Calculated properties

Ge (Fd-3m), recoiling Ge atom, bonded to 4 Ge, 144-atom cell at 0 K, kicked along [-1 0.19 0], 47° from pointing at a bonded neighbour, on a line that passes 1.5 Å from the Ge atom 4.5 Å ahead by r2SCAN molecular dynamics → peak displacement of the struck atom (6.91 eV recoil) 1.69 Å, peak displacement of the struck atom (8.29 eV recoil) 2.17 Å, peak displacement of the struck atom (9.95 eV recoil) 2.71 Å, peak displacement of the struck atom (11.9 eV recoil) 3.18 Å, peak displacement of the struck atom (14.3 eV recoil) 3.53 Å, peak displacement of the struck atom (17.2 eV recoil) 3.81 Å
polar orthorhombic (Pca21) Hf₀.₅Zr₀.₅O₂ with Sn on 12.5% of the cation sites, zero stress, one Hf₁₄Zr₁₄Sn₄O₆₄ special quasirandom structure (SQS) by HSE06 on r2SCAN+rVV10 geometries (remark: not checked against measurements) → calculated band gap Eg (counting any defect levels) 5.40 eV
gaseous tBuBr, name: tert-butyl bromide by ωB97M-V//ωB97X-D3(BJ) → vertical ionization energy 9.86 eV
o-hafnium(IV) oxide (Pca2₁), Ti incorporated on the Hf sublattice, total magnetic moment 0 μB for q = 0 and 1 μB for q = -1 by DD-r2SCAN (remark: such values missed their lab check) → emission FWHM at 0 K for electron capture in charge state 0 0.59 eV, PL FWHM (0 K, hole capture, initial charge -1) 0.55 eV
rupture of the Si–N linkage of Si(NH₂)₃–NHSiH₃ (a molecular model of silicon nitride) by H₃PO₄ and H₃O⁺ acting together in water, 3 more waters included explicitly, 1 mol dm⁻³ etchant with its components already associated, proceeds associatively by PBE0-D3(BJ)/SMD//B3LYP-D4 (remark: this method missed its lab check) → G_rel of the 3rd intermediate (adduct, T = 25 °C, zero at isolated reactants) -127.3 kJ mol⁻¹, ΔG_TS4 relative to the sum of the isolated reactants (transfer of 2 H, T = 25 °C) -129.1 kJ mol⁻¹, ΔG(INT4) vs. separated reactants (adduct, 25 °C) -141.9 kJ mol⁻¹, TS5 Gibbs free energy w.r.t. reactants at infinite separation (H transfer, 25 °C) -139.8 kJ mol⁻¹, ΔG of the fifth intermediate (adduct) vs. separated reactants at 25 °C -155.9 kJ mol⁻¹, TS6 Gibbs energy vs. free reactants (Si-N bond rupture, 25 °C) -112.2 kJ mol⁻¹
I in place of one Si atom in the top plane of the Si-terminated MnP-type RhSi(011) surface, off-site relaxation of I, indices for a cell with b < a < c by BEEF-vdW on rescaled rev-vdW-DF2 geometries (remark: the same calculation in rev-vdW-DF2 missed its lab check on pure metals; reference state: a whole plane shifted sideways, so it may depend on the slab's size) → energy of segregation from the corresponding site 4.2 Å deep to this site (negative if favorable) -3.40 eV
SiO₂ layer on the (111) surface of silicon, O atom (bonded to 2 Si at 1.63 to 1.66 Å with an angle of 140°; 3.9 Å from the defect's centre; 0.8 Å into the amorphous SiO2 from the interface) at a Si dangling bond (backed by three Si, a centre of the Pb family) (charge 0; spin moment 1 μB; 0.9 Å into the Si from the interface) in a stack by PBEsol ΔSCF on HSE06 geometries (remark: atoms' shifts narrowly missed their lab check; one small model of the interface) → O 1s chemical shift due to initial-state effects, relative to the same atom in the defect-free system -0.02 eV, screening part of the defect-induced O 1s core-level shift (same atom, with vs. without the defect) -0.01 eV
vanadium disilicide (VSi₂) (P6₂22), vanadium antisite on the Si site by PBEsol + dilute-defect thermodynamics (remark: not checked against measurements) → E_f^eff (300 °C, stoichiometric) 2.09 eV, apparent activation energy of defect formation at 300 °C for a 0.2 at.% Si excess 5.25 eV, apparent activation energy of defect formation at 300 °C for a 0.2 at.% V excess 0.00 eV
HfCl₄ on GaN(10-10) with every surface Ga bonded to one F and every surface N bonded to one H, adsorbed as the whole molecule, 1.01 per square nanometre by HSE06-D3//r2SCAN+rVV10 (remark: not checked against measurements; at best metastable, as a reacted form is lower in r2SCAN+rVV10) → electronic adsorption energy ΔE_ads, exothermic negative -1.74 eV
Al-rich planar antiphase boundary with habit plane (1 1 1) and shift vector 1/2[1 -1 1] in OsAl with the CsCl structure by r2SCAN → largest Voronoi-vertex distance to the nearest nucleus 1.74 Å
TiCl⁺ + NH₂ + 2e⁻ channel in electron ionization of gas-phase TiCl(NH₂) by ωB97M-V//ωB97X-D3(BJ) (remark: not checked against measurements) → thermodynamic threshold energy at 0 K 10.94 eV
cubic yttrium sesquioxide, H in an interstitial position neighboring Al incorporated on the Y sublattice, charge +1, C1 symmetry, local vibrational mode: the 2nd highest of 6, a bend or wag of H across its bond to O by r2SCAN (remark: the structure may be metastable in r2SCAN) → mode kinetic energy fraction on the defect H 0.95, mode kinetic energy fraction on the defect Al 0.02, vibration angle of the defect's H atom from a ⟨100⟩ direction 6 degrees
O interstitial in amorphous In-Ga-Zn-O (In:Ga:Zn = 2:1:1), charge 0, as a peroxide ion, with O bonded to Ga at 2.01 Å, In at 2.18 Å, and O bonded to In at 2.20 Å, In at 2.21 Å, In at 2.60 Å by r2SCAN (remark: a learned potential made the glass) → bond distance R_O–O 1.466 Å, highest harmonic wavenumber of the defect with the host atoms frozen 896 1/cm, avg. Bader charge per atom of that O -0.70 e
bare W(110), (3-aminopropyl)triethoxysilane adsorbed, 1.13 nm² cell by transition-state theory on rev-vdW-DF2//r2SCAN+rVV10 (remark: this method missed its lab check on desorption) → Arrhenius E_des for intact molecular desorption at 250 °C 2.43 eV, decadic logarithm of the molecular desorption rate constant in s⁻¹ at 150 °C -7.8, decadic logarithm of the molecular desorption rate constant in s⁻¹ at 250 °C -2.2, decadic logarithm of the molecular desorption rate constant in s⁻¹ at 350 °C 1.5, decadic logarithm of the molecular desorption rate constant in s⁻¹ at 450 °C 4.2
gas-phase dissociative ionization e⁻ + Ni(EtCp)F → Ni(EtCp) + F⁺ + 2 e⁻ by r2SCAN-D4//ωB97X-D3(BJ) (remark: not checked against measurements) → thermodynamic threshold energy at 0 K 23.12 eV
cubic boron nitride, B vacancy neighboring In incorporated on the B sublattice, in the most stable geometry along its diffusion pathway by PBEsol (remark: a rival form or path lies close; not checked against measurements) → relaxation volume (charge state -3, electron reservoir at the VBM) 18.4 Å³, V_rel (q = -3, EF = CBM) 17.1 Å³
OH-terminated a-TiO₂ (4.1 groups/nm²) following O–H* + Ru(tmm)(CO)₃(g) → O–Ru(CO)₃(tmm·H)*, reaction Ru(CO)3(tmm·H)* + H2 → RuH(CO)3* + tmm·H2, 1.46 nm² supercell, gas pressure 10 Pa by transition-state theory on rev-vdW-DF2//r2SCAN+rVV10 (remark: not checked against measurements; one patch of a glass that a learned potential made; with estimated vibrations) → log10 of the net rate per site in s⁻¹ at 150 °C, for this reaction in the absence of competing ones -11.9, log10 of the net rate per site in s⁻¹ at 250 °C, for this reaction in the absence of competing ones -9.0, log10 of the net rate per site in s⁻¹ at 350 °C, for this reaction in the absence of competing ones -7.1, log10 of the net rate per site in s⁻¹ at 450 °C, for this reaction in the absence of competing ones -5.7
Sc-substituted polar orthorhombic ZrO₂ with Sc on 12.5% of cation sites and 3.12% of the O sites vacant to compensate it, stress-free, one Zr₂₈Sc₄O₆₂ SQS, monodomain, 1 = long axis, 3 = polarization direction with fluorite as the nonpolar reference by PBEsol (remark: not checked against measurements) → piezo coefficient d31 10.9 pm/V, piezo coefficient d32 -7.7 pm/V, piezo coefficient d15 2.0 pm/V, piezo coefficient d24 18.4 pm/V
the aqueous cleavage of the Si-C bond of SiF3-CH3 (a cluster model of a low-k organosilicate) by water, 3 further explicit waters, in pure water, associative path by DLPNO-CCSD(T)/CBS//B3LYP-D4 plus ωB97M-V/SMD solvation (remark: this method missed its lab check) → G(reactant complex) − G(separated reactants) at 25 °C 24.6 kJ mol⁻¹, ΔG of TS1 for Si-O bond formation at 25 °C with respect to the separate reactants 39.5 kJ mol⁻¹, Gibbs free energy of the intermediate (adduct) relative to the separated reactants at 25 °C 34.3 kJ mol⁻¹, relative Gibbs energy of TS2 at 25 °C (Si-C cleavage and 2 H transfers, separated reactants = 0) 166.3 kJ mol⁻¹, G_rel of the product complex (25 °C, reference: infinitely separated reactants) -48.1 kJ mol⁻¹
H_i in a-Ga-Zn-O (Ga:Zn = 1:2) by HISS (remark: a learned potential made the glass; the activation energy is too high, to judge by measurements) → inter-sample standard deviation of the long-range activation barrier for migration from the deepest site, charge state +1 0.19 eV
orthorhombic germanium(II) selenide, La incorporated on the Ge sublattice, atoms exchanged with reservoirs of the pure elements by rev-vdW-DF2 with HSE06 band edges (remark: not converged with the cell's size; not checked against measurements) → defect formation energy E^f for a mid-gap Fermi level -3.68 eV, preferred defect charge q with the electron chemical potential at mid-gap 1 e
pair of neutral B and V atoms in vacuum, head-on impact, CM-frame energies, lowest electronic state obtained by scalar-relativistic r2SCAN (remark: not checked against measurements; r2SCAN's free V atom has a configuration that isn't the lowest in CCSD(T)) → classical turning point at 1 eV 1.355 Å, classical turning point at 3 eV 1.262 Å, classical turning point at 10 eV 1.091 Å, classical turning point at 30 eV 0.903 Å, classical turning point at 100 eV 0.692 Å
Si-terminated fluorite CoSi2(111) / 4 atomic planes of bcc Ta(110) / Si-terminated fluorite CoSi2(111) junction, bottom layer first, near-coincidence cell with 5, 8 and 5 surface unit cells, strain no more than 1%, twist angles between neighbouring crystals' close-packed directions θ1 = 25°, θ2 = 25°, parallel lead orientations (no twin) by PBEsol (remark: the same calculation in r2SCAN missed its lab check; an idealized interface) → adhesion work at the Ta/top CoSi₂ interface 3.91 J m⁻²
an isolated pair of neutral O and F atoms, lowest electronic state found, relative to the separate atoms by scalar-relativistic Hartree-Fock (remark: not checked against measurements) → interaction energy at a separation of 0.8 Å 25.37 eV, interaction energy at a separation of 0.9 Å 12.27 eV, interaction energy at a separation of 1 Å 5.603 eV, interaction energy at a separation of 1.1 Å 2.387 eV, interaction energy at a separation of 1.2 Å 1.019 eV